Computed values

Calculations on a Nb_Al center in corundum (alumina) (net spin moment: 1 μB for charge +1, 2 μB for charge 0) with HSE06 + one-dimensional multiphonon theory (remark: other routes probably dominate; such values missed their lab check badly, and real capture can be far faster) yield an electron trapping cross-section at 300 K, direct multiphonon mechanism, trap charge +1 before capture of 4.8e-22 cm², an electron trapping cross-section at 150 K, direct multiphonon mechanism, trap charge +1 before capture of 5.1e-22 cm², an electron trapping cross-section at 450 K, direct multiphonon mechanism, trap charge +1 before capture of 1.1e-21 cm², a direct multiphonon rate coefficient for electron capture at T = 300 K into the defect with initial charge q = +1 of 9.1e-15 cm³/s and a local Arrhenius activation energy of the electron-capture cross-section σn at about 300 K, trap charge +1 before capture of 0.03 eV. With DD-r2SCAN + one-dimensional multiphonon theory with HSE06 coupling, we obtain for a Zn_Si-Cᵢ pair in diamond cubic silicon (Fd3̄m, No. 227) (spin state with total moment 1 μB for defect charge -1 and 0 μB for defect charge -2, metastable form of the defect at charge -1) (remark: the same atoms are lower as another defect; such values missed their lab check badly, and real capture can be far faster) an electron trapping cross-section at 300 K, direct multiphonon mechanism, trap charge -1 before capture of 1.6e-16 cm². With DD-r2SCAN + one-dimensional multiphonon theory with HSE06 coupling, we obtain for a Hf_In-Va_O pair in bixbyite indium oxide (In site with 6 O ligands, mean bond length 2.19 Å, net spin moment 1 μB when the charge is +2 and 0 μB when it is +1) (remark: the pair isn't bound at some charges; from an extrapolated curve; near or past the s-wave limit, so it only shows fast capture; such values missed their lab check badly, and real capture can be far faster) an electron trapping cross-section at 300 K, direct multiphonon mechanism, trap charge +2 before capture of 1.1e-11 cm². Calculations on a W_In-Fᵢ pair in InGaZnO₄ (IGZO) (P2/m, No. 10) (cation-ordered structure, In site coordinated by 6 O, average distance 2.19 Å, total magnetic moment 0 μB for q = +2 and 1 μB for q = +1, metastable configuration for q = +1) with DD-r2SCAN + one-dimensional multiphonon theory with HSE06 coupling (remark: from an extrapolated curve; near or past the s-wave limit, so it only shows fast capture; such values missed their lab check badly, and real capture can be far faster) yield an electron trapping cross-section at 300 K, direct multiphonon mechanism, trap charge +2 before capture of 2.2e-13 cm². With HSE06 + one-dimensional multiphonon theory, we obtain for Fe on Hf's site in HfZrO4 (Pc) (net spin 4 μB at charge +2 and 5 μB at charge +1, in a metastable form at charge +1) (remark: the same atoms are lower as another defect; a lower electronic state was found; the host also self-traps holes; such values missed their lab check badly, and real capture can be far faster) a direct NMP hole capture cross section, 300 K, charge state +1 of 6.2e-17 cm², a direct NMP hole capture cross section, 150 K, charge state +1 of 1.5e-17 cm², a direct NMP hole capture cross section, 450 K, charge state +1 of 1.2e-16 cm², a hole trapping coefficient at 300 K via direct multiphonon emission, trap charge state +1 prior to capture of 4.6e-10 cm³/s and an apparent activation energy Eσ for hole capture at charge +1, from the cross-section near 300 K of 0.05 eV. Calculations on a N_C-O_C pair in 4H-silicon carbide (at two h-type C lattice sites, spin moment 0 μB in the +3 charge state and 1 μB in the +2 charge state) with DD-r2SCAN + one-dimensional multiphonon theory with HSE06 coupling (remark: the pair isn't bound at some charges; one vibration describes it poorly; the repulsion is overstated; such values missed their lab check badly, and real capture can be far faster) yield a direct NMP hole capture cross section, 300 K, charge state +2 of 7.5e-22 cm². With DD-r2SCAN + one-dimensional multiphonon theory with HSE06 coupling, we obtain for a B_Si-Va_N pair in beta-silicon nitride (N site with 3 Si ligands, mean bond length 1.73 Å, net spin moment 0 μB when the charge is 0 and 1 μB when it is -1) (remark: one charge is never the lowest (negative U); from an extrapolated curve; such values missed their lab check badly, and real capture can be far faster) an electron trapping cross-section at 300 K, direct multiphonon mechanism, trap charge 0 before capture of 4.6e-17 cm². With HSE06 + one-dimensional multiphonon theory, we obtain for a Bi_Zn center in wurtzite zinc oxide (P6₃mc, No. 186) (net spin moment: 0 μB for charge +3, 1 μB for charge +2) (remark: one vibration describes it poorly; other routes probably dominate; such values missed their lab check badly, and real capture can be far faster) an electron trapping cross-section at 300 K, direct multiphonon mechanism, trap charge +3 before capture of 9.1e-20 cm², an electron trapping cross-section at 150 K, direct multiphonon mechanism, trap charge +3 before capture of 2.3e-20 cm², an electron trapping cross-section at 450 K, direct multiphonon mechanism, trap charge +3 before capture of 5.2e-19 cm², a direct multiphonon rate coefficient for electron capture at T = 300 K into the defect with initial charge q = +3 of 2.1e-12 cm³/s and a local Arrhenius activation energy of the electron-capture cross-section σn at about 300 K, trap charge +3 before capture of 0.09 eV. With HISS + one-dimensional multiphonon theory with HSE06 coupling, we obtain for an Al_Si-Sn_Si pair in α-quartz silica (net spin moment: 0 μB for charge -1, 1 μB for charge -2) (remark: the same atoms are lower as another defect; the pair isn't bound at some charges; the repulsion is overstated; such values missed their lab check badly, and real capture can be far faster) an electron trapping cross-section at 300 K, direct multiphonon mechanism, trap charge -1 before capture of 8e-22 cm². Calculations on P on N's site next to interstitial Ga in wurtzite GaN (P63mc) (net spin 1 μB at charge +2 and 0 μB at charge +1) with HISS + one-dimensional multiphonon theory with HSE06 coupling (remark: one charge is never the lowest (negative U); such values missed their lab check badly, and real capture can be far faster) yield an electron trapping cross-section at 300 K, direct multiphonon mechanism, trap charge +2 before capture of 6.1e-16 cm². Calculations on a Sr_Hf-Liᵢ pair in monoclinic hafnium oxide (spin state with total moment 1 μB for defect charge 0 and 0 μB for defect charge -1, metastable form of the defect at charge -1) with HSE06 + one-dimensional multiphonon theory (remark: one charge is never the lowest (negative U); the host also self-traps holes; from an extrapolated curve; near or past the s-wave limit, so it only shows fast capture; such values missed their lab check badly, and real capture can be far faster) yield a direct NMP hole capture cross section, 300 K, charge state -1 of 2.4e-14 cm², a direct NMP hole capture cross section, 150 K, charge state -1 of 4.3e-14 cm², a direct NMP hole capture cross section, 450 K, charge state -1 of 1.7e-14 cm², a hole trapping coefficient at 300 K via direct multiphonon emission, trap charge state -1 prior to capture of 1.6e-07 cm³/s and an apparent activation energy Eσ for hole capture at charge -1, from the cross-section near 300 K of -0.02 eV. Calculations on an Os_Ti center in rutile titanium dioxide (P4₂/mnm, No. 136) (net spin moment: 1 μB for charge +3, 2 μB for charge +2) with HSE06 + one-dimensional multiphonon theory (remark: depends on the cell's size; from an extrapolated curve; other routes probably dominate; such values missed their lab check badly, and real capture can be far faster) yield an electron trapping cross-section at 300 K, direct multiphonon mechanism, trap charge +3 before capture of 1.1e-24 cm², an electron trapping cross-section at 450 K, direct multiphonon mechanism, trap charge +3 before capture of 4.1e-24 cm² and a direct multiphonon rate coefficient for electron capture at T = 300 K into the defect with initial charge q = +3 of 1.4e-17 cm³/s. Calculations on N on O's site next to interstitial H in beta-Ga2O3 (C2/m) (on the O site with 3 Ga neighbours at a mean 1.87 Å, net spin 1 μB at charge +1 and 0 μB at charge 0, in a metastable form at charge 0) with r2SCAN + one-dimensional multiphonon theory with HSE06 coupling (remark: one charge is never the lowest (negative U); the host also self-traps holes; such values missed their lab check badly, and real capture can be far faster) yield a direct NMP hole capture cross section, 300 K, charge state 0 of 3.7e-17 cm². With r2SCAN + one-dimensional multiphonon theory with HSE06 coupling, we obtain for a Bi_Y center in cubic yttrium oxide (Y site with 6 O ligands, mean bond length 2.28 Å, net spin moment 0 μB when the charge is 0 and 1 μB when it is -1) (remark: one charge is never the lowest (negative U); such values missed their lab check badly, and real capture can be far faster) an electron trapping cross-section at 300 K, direct multiphonon mechanism, trap charge 0 before capture of 1.1e-15 cm². Calculations on a C_Al center in wurtzite aluminum nitride (net spin moment: 1 μB for charge 0, 0 μB for charge -1) with DD-r2SCAN + one-dimensional multiphonon theory with HSE06 coupling (remark: from an extrapolated curve; other routes probably dominate; such values missed their lab check badly, and real capture can be far faster) yield a direct NMP hole capture cross section, 300 K, charge state -1 of 1.1e-22 cm². Calculations on a C_As-Va_As pair in zinc-blende gallium arsenide (F4̄3m, No. 216) (net spin moment: 0 μB for charge +2, 1 μB for charge +1) with HSE06 + one-dimensional multiphonon theory (remark: one charge is never the lowest (negative U); such values missed their lab check badly, and real capture can be far faster) yield a direct NMP hole capture cross section, 300 K, charge state +1 of 2.5e-16 cm², a direct NMP hole capture cross section, 150 K, charge state +1 of 2e-16 cm², a direct NMP hole capture cross section, 450 K, charge state +1 of 2.5e-16 cm², a hole trapping coefficient at 300 K via direct multiphonon emission, trap charge state +1 prior to capture of 3.8e-09 cm³/s and an apparent activation energy Eσ for hole capture at charge +1, from the cross-section near 300 K of 0.00 eV.